{"compound": "MnTe (manganese telluride)", "space_group": "P63/mmc", "system": "+1% equibiaxial strain in (11-20)", "method": "GGA-PBEsol", "net magnetic moment μ [Bohr magnetons per atom]": 0.00}
{"compound": "MnBiSbSe4", "system": "sheet", "method": "GGA-PBEsol", "largest atomic spin magnetic moment [μ_B]": 4.103}
{"compound": "L21 TiCo2Sn", "system": "+2% [110] uniaxial strain", "method": "GGA-PBEsol", "net magnetic moment μ [Bohr magnetons per atom]": 0.50, "experiment": "unstrained TiCo2Sn (Heusler, L2_1, Fm-3m): saturation moment per atom = 0.472 μB"}
{"compound": "PbZrO3", "space_group": "P4mm", "method": "rev-vdW-DF2", "min. optical phonon freq. at Γ (imag. as negative) [cm-1]": -54.40}